crystal  space group  functional  result
AtBiTe  P3m1  r²SCAN+rVV10  electric field gradient V$_{zz}$ at Bi 3.77 ×10²¹ V/m²; (V$_{xx}$ − V$_{yy}$)/V$_{zz}$ at the Bi site 0.00; absolute value of the nuclear quadrupole coupling constant of bismuth 38.5 MHz; frequency of the uppermost Bi NQR line 6.42 MHz; electric field gradient V$_{zz}$ at Te -6.73 ×10²¹ V/m²; (V$_{xx}$ − V$_{yy}$)/V$_{zz}$ at the Te site 0.00
B$_{2}$MoSc  Pmc2$_{1}$  r²SCAN  Re ε$_{r}$ at 633 nm wavelength 10; ε$_{2}$ at 633 nm 18
CaFrPS$_{4}$  P2$_{1}$/m  r²SCAN+rVV10  calculated band gap 2.99 eV
AlO$_{3}$V  Pnma  r²SCAN+U  shortest Al–O bond length 1.85 Å; shortest V–O bond length 1.99 Å